Computed values

initially bare amorphous Al2O3, after adsorbing 2.7 HCl per nm², 1.11 nm² cell by r2SCAN+rVV10 (remark: a rebuilt layer, which a real surface needn't reach; one patch of a glass that a learned potential made) → mean Bader charge before the modification (surface Al bonded to 1 Cl of the added atoms) 2.55 e, mean Bader charge after the modification (surface Al bonded to 1 Cl of the added atoms) 2.57 e, mean length of the intact back bonds to O before the modification (surface Al bonded to 1 Cl of the added atoms) 1.736 Å, mean length of the intact back bonds to O after the modification (surface Al bonded to 1 Cl of the added atoms) 1.825 Å
HfO<sub>2</sub> (amorphous, initially bare) after 2-for-1 substitution of F for O at 2.5 O sites per square nanometer, 1.20 nm² supercell by r2SCAN+rVV10 (remark: a rebuilt layer, which a real surface needn't reach; one patch of a glass that a learned potential made) → mean Bader charge before the modification (surface Hf bonded to 1 F of the added atoms) 2.67 e, mean Bader charge after the modification (surface Hf bonded to 1 F of the added atoms) 2.73 e, mean length of the intact back bonds to O before the modification (surface Hf bonded to 1 F of the added atoms) 2.148 Å, mean length of the intact back bonds to O after the modification (surface Hf bonded to 1 F of the added atoms) 2.140 Å